DFT results

formula; symmetry; system; theory; remark; result
TiN(111)/orthorhombic Hf0.5Zr0.5O2/TiN(111) stack; -; "O atom (bonded to 2 Hf at 2.03 to 2.05 Å and 1 Zr at 2.23 Å; 2.8 Å from the defect's centre; 4.2 Å into the orthorhombic Hf0.5Zr0.5O2 from the electrode's outer plane that the polarization points towards) at Al on Zr's site (2.8 Å into the orthorhombic Hf0.5Zr0.5O2 from the electrode's outer plane that the polarization points towards) in a stack"; r²SCAN; "one small model of the interface; the stack's own moments are left out"; "Bader charge on O in the ground state -1.36 e; number of extra electrons on the core-ionised atom in bands within approximately 1 eV of the Fermi level 0.00"
Ni(111) (clean surface); -; "O atom (in ClMoO2; bonded to Mo, and to Ni of the surface; one of 2 alike) of the adsorbed product of the step MoO2Cl2 → MoO2Cl* + Cl*, surface coverage 1.20 nm⁻²"; r2SCAN on r2SCAN+rVV10 geometries; the product may have lower forms; "Bader charge on O in the ground state -0.89 e; Bader charge of O with the core hole (hole charge included) -0.64 e; change in adsorbate Bader electron population from the ground state to the core-hole state (overestimates electron transfer) 0.86"
ZnO(0001) (wurtzite, hydroxylated, 5.6 bridging OH/nm²); -; "surface O atom (bonded to Zn, and to Si of the adsorbate; accepting an H bond from O; 0.6 Å above the adsorbate-free surface's top heavy atom) beside reacted trisilylamine (split into H8NSi3 (on O and Zn) and H (on Zn)), surface coverage 0.92 nm⁻²"; r2SCAN on r2SCAN+rVV10 geometries; "the slab has an unscreened polarization field; other products may be lower"; "Bader charge on O in the ground state -1.51 e; Bader charge of O with the core hole (hole charge included) -0.88 e"
bare AlN(10-10) surface; -; "O atom (in C12H10Co2O6; bonded to C, and to Al of the surface; O-C 1.28 Å, O-surface Al 1.88 Å; one of 3 alike) of reacted dicobalt hexacarbonyl tert-butylacetylene (rearranged), surface coverage 0.59 nm⁻²"; r2SCAN on r2SCAN+rVV10 geometries; other products may be lower; "Bader charge on O in the ground state -1.34 e; Bader charge of O with the core hole (hole charge included) -0.80 e; change in adsorbate Bader electron population from the ground state to the core-hole state (overestimates electron transfer) 0.34; initial-state O 1s CLS range over like atoms (max − min) 0.21 eV"
α-cristobalite SiO2(101) with 4.9 single silanols per nm²; -; "O atom (in Cl2HO3Si; bonded to H and O; accepting an H bond from O, donating an H bond to O) of the adsorbed product of the step O-SiHCl2* + O3 → O-SiCl2(OOOH)* (earlier: SiHCl3 binds at O-H and loses Cl as HCl), coverage 0.61 per nm²"; r2SCAN on r2SCAN+rVV10 geometries; the product may have lower forms; Bader charge on O in the ground state -0.60 e
monoclinic hafnium(IV) oxide; -; C_{O}–Li_{i} center, charge state +1, at the O site coordinated by 4 Hf at 2.14–2.25 Å; r²SCAN; -; "net atomic charge from Bader analysis for one O atom 1.5 Å from the center of the defect -1.15 e; net atomic charge from Bader analysis for one O atom 2.1 Å from the center of the defect -1.38 e; net atomic charge from Bader analysis for one Hf atom 2.1 Å from the center of the defect 2.53 e; net atomic charge from Bader analysis for one Hf atom 2.2 Å from the center of the defect 2.51 e; net atomic charge from Bader analysis for one O atom 2.3 Å from the center of the defect -1.34 e; net atomic charge from Bader analysis for one Hf atom 2.3 Å from the center of the defect 2.57 e"
hafnium zirconate; #7; La_{Zr}–Vac_{O} center, polar orthorhombic polymorph, (001) planes occupied alternately by hafnium and zirconium, defect of net charge -1 at the oxygen position 2.04 to 2.16 Å from 2 Zr and 2.13 Å from 1 Hf; r²SCAN; the vacancy's electrons may be shared out unevenly; net atomic charge from Bader analysis for one O atom 3.7 Å from the center of the defect -1.36 e
amorphous Al2O3 with 7.2 F per nm²; -; "O atom (bonded to H and O; donating an H bond to F) of intact adsorbed H2O2, coverage 0.90 per nm²"; r2SCAN on r2SCAN+rVV10 geometries; "one small patch, and a learned potential made the glass; the surface is metastable, as it has a lower form; a bond of the surface opens"; Bader charge on O in the ground state -0.56 e
W(110) (clean surface); -; "O atom (in C4O4W; bonded to C, and to W of the surface) of the adsorbed product of the step W(CO)5* → W(CO)4* + CO* (earlier: W(CO)6 dissociates at its bond to CO), surface coverage 0.88 nm⁻²"; r2SCAN on r2SCAN+rVV10 geometries; the product may have lower forms; "Bader charge on O in the ground state -1.12 e; Bader charge of O with the core hole (hole charge included) -0.75 e; change in adsorbate Bader electron population from the ground state to the core-hole state (overestimates electron transfer) 0.85"
amorphous Ta2O5 with 4.7 OH groups/nm²; -; "surface O atom (bonded to 2 Ta; accepting an H bond from N; 1.9 Å below the adsorbate-free surface's top heavy atom) beside reacted Hf(NMe2)4 (turned into C8H26HfN4 (with H2 from the slab, on O)), surface coverage 0.79 nm⁻²"; r2SCAN on r2SCAN+rVV10 geometries; "one small patch, and a learned potential made the glass; the surface is metastable, as it has a lower form; other products may be lower"; "Bader charge on O in the ground state -1.19 e; Bader charge of O with the core hole (hole charge included) -0.73 e"
bare TiN(100) surface; -; O atom (bonded to C, and to Ti of the surface) of intact adsorbed HCHO, surface coverage 0.86 nm⁻²; r2SCAN on r2SCAN+rVV10 geometries; -; "Bader charge on O in the ground state -1.09 e; Bader charge of O with the core hole (hole charge included) -0.71 e; change in adsorbate Bader electron population from the ground state to the core-hole state (overestimates electron transfer) 0.62"
pristine β-Ga2O3(010); -; "surface O atom (bonded to 2 Ga, and to Ge of the adsorbate; level with the adsorbate-free surface's top heavy atom) beside reacted GeH4 (split into GeH3 (on O) and H (on Ga)), surface coverage 0.73 nm⁻²"; r2SCAN on r2SCAN+rVV10 geometries; "the surface is metastable, as it has a lower form; other products may be lower"; "Bader charge on O in the ground state -1.29 e; Bader charge of O with the core hole (hole charge included) -0.79 e"
hydroxylated hexagonal La2O3(0001), with 10.0 OH per nm²; -; "surface O atom (bonded to H and 2 La, and to Al of the adsorbate; donating an H bond to O; 0.2 Å above the adsorbate-free surface's top heavy atom) beside the adsorbed product of the step O-H* + AlEt3 → O-AlEt2* + C2H6, coverage 0.83 per nm²"; r2SCAN on r2SCAN+rVV10 geometries; "one of several forms of this termination; the surface is metastable, as it has a lower form; the product may have lower forms"; Bader charge on O in the ground state -1.51 e
pristine β-Si3N4(0001); -; "O atom (in C4H10AlO; bonded to C and Al, and to Si of the surface) of the adsorbed product of the step AlMe2(OiPr) → AlMe(OiPr)* + Me*, surface coverage 0.67 nm⁻²"; r2SCAN on r2SCAN+rVV10 geometries; "the surface is metastable, as it has a lower form; the product may have lower forms"; "Bader charge on O in the ground state -1.45 e; Bader charge of O with the core hole (hole charge included) -0.86 e; change in adsorbate Bader electron population from the ground state to the core-hole state (overestimates electron transfer) 0.18"
amorphous InGaZnO4 with 6.9 OH groups/nm²; -; "surface O atom (bonded to H and 2 Zn, and to Pt of the adsorbate; donating an H bond to O; 0.1 Å below the adsorbate-free surface's top heavy atom) beside intact adsorbed Pt(MeCp)Me3, surface coverage 0.86 nm⁻²"; r2SCAN on r2SCAN+rVV10 geometries; "one small patch, and a learned potential made the glass; the surface is metastable, as it has a lower form; partly dissociated, with a bond stretched by over 18%; a bond of the surface opens"; "Bader charge on O in the ground state -1.27 e; Bader charge of O with the core hole (hole charge included) -1.04 e"
zircon-type hafnium(IV) silicate; -; Ti_{Hf}–H_{i} center, charge +1, atom: O with 1 H at 0.99 Å, 1 Si at 1.71 Å, 1 Ti at 2.30 Å and 1 Hf at 2.46 Å, 1.0 Å from the defect; r²SCAN; -; "ground-state Bader charge of O -1.46 e; O Bader charge variation ΔQ with respect to the perfect lattice 0.02 e"
magnesium monoxide; #225; Ga_{Mg}–H_{i} center, q = 0; r²SCAN; -; "average Bader charge of 3 O atoms 2.2 Å from the defect center -1.63 e; average Bader charge of 3 O atoms 2.4 Å from the defect center -1.57 e; average Bader charge of 3 Mg atoms 2.6 Å from the defect center 1.68 e; net atomic charge from Bader analysis for one Mg atom 3.0 Å from the center of the defect 1.67 e; net atomic charge from Bader analysis for one O atom 3.1 Å from the center of the defect -1.67 e; average Bader charge of 3 Mg atoms 3.4 Å from the defect center 1.67 e"
Co(0001) (clean surface); -; "O atom (in C5MoO5; bonded to C, and to Co of the surface; one of 2 alike) of the adsorbed product of the step Mo(CO)6 → Mo(CO)5* + CO*, surface coverage 1.19 nm⁻²"; r2SCAN on r2SCAN+rVV10 geometries; the product may have lower forms; "Bader charge on O in the ground state -1.14 e; Bader charge of O with the core hole (hole charge included) -0.77 e; change in adsorbate Bader electron population from the ground state to the core-hole state (overestimates electron transfer) 0.89; initial-state O 1s CLS range over like atoms (max − min) 0.31 eV"
cubic yttrium sesquioxide; -; Zr_{Y}–Vac_{O} center, charge state +1, at the Y site coordinated by 6 O at 2.25–2.33 Å; r²SCAN; -; "net atomic charge from Bader analysis for one O atom 3.3 Å from the center of the defect -1.47 e; net atomic charge from Bader analysis for one Y atom 3.6 Å from the center of the defect 2.20 e; average Bader charge of 2 O atoms 3.6 Å from the defect center -1.48 e; net atomic charge from Bader analysis for one O atom 3.8 Å from the center of the defect -1.47 e; net atomic charge from Bader analysis for one Y atom 3.9 Å from the center of the defect 2.20 e; net atomic charge from Bader analysis for one O atom 4.5 Å from the center of the defect -1.47 e"
rutile (titanium(IV) oxide); -; Mg_{Ti}–H_{i} center, q = -1; r²SCAN; -; "average Bader charge of 2 O atoms 2.8 Å from the defect center -1.17 e; average Bader charge of 2 Ti atoms 2.9 Å from the defect center 2.31 e; net atomic charge from Bader analysis for one O atom 3.0 Å from the center of the defect -1.20 e; net atomic charge from Bader analysis for one O atom 3.1 Å from the center of the defect -1.18 e; net atomic charge from Bader analysis for one O atom 3.5 Å from the center of the defect -1.18 e; net atomic charge from Bader analysis for one Ti atom 3.8 Å from the center of the defect 2.33 e"
m-HfO2(010) clad between Pt(111) electrode layers; -; "O atom (bonded to 3 Hf at 2.02 to 2.22 Å; 2.6 Å from the defect's centre; 3.7 Å into the monoclinic HfO2(010) from the electrode's outer plane) at interstitial O (1.9 Å into the monoclinic HfO2(010) from the electrode's outer plane) in a stack"; r²SCAN; one small model of the interface; "Bader charge on O in the ground state -1.34 e; number of extra electrons on the core-ionised atom in bands within approximately 1 eV of the Fermi level 0.00"
clean (-111)-oriented monoclinic ZrO2 surface; -; "surface O atom (bonded to 3 Zr, and to Hf of the adsorbate; 0.5 Å below the adsorbate-free surface's top heavy atom) beside the adsorbed product of the step Hf(NMe2)3* → Hf(NMe2)2* + NMe2* (earlier: Hf(NMe2)4 dissociates at its bond to NMe2), surface coverage 0.75 nm⁻²"; r2SCAN on r2SCAN+rVV10 geometries; the product may have lower forms; "Bader charge on O in the ground state -1.31 e; Bader charge of O with the core hole (hole charge included) -0.81 e"
bare (111) surface of cubic bixbyite In2O3; -; "surface O atom (bonded to In, and to C of the adsorbate; 1.0 Å above the adsorbate-free surface's top heavy atom) beside intact adsorbed HCOOH, surface coverage 0.56 nm⁻²"; r2SCAN on r2SCAN+rVV10 geometries; "at best metastable, as a reacted form is lower; a bond of the surface opens"; "Bader charge on O in the ground state -1.24 e; Bader charge of O with the core hole (hole charge included) -0.72 e"
cubic scandium sesquioxide; #206; Mg_{Sc}–H_{i} center, charge 0, on the Sc site with 6 O at 2.08 to 2.16 Å, atom: O with 1 H at 1.02 Å, 1 Mg at 2.19 Å, 3 Sc at 2.21 to 2.36 Å and 1 O at 2.55 Å, 1.0 Å from the defect; r²SCAN; -; "ground-state Bader charge of O -1.46 e; O Bader charge variation ΔQ with respect to the perfect lattice -0.08 e"